W diffusion along the Σ7 (321)[-111] symmetric tilt grain boundary in fcc Rh by r2SCAN (remark: this method missed its lab check) → energy of the segregated solute minus that at its most stable site in bulk Rh -0.03 eV